{"formula": "tetragonal MgGeO2", "sg": "P4mm", "xc": "rev-vdW-DF2", "average volume per atom [A^3/atom]": 15.3}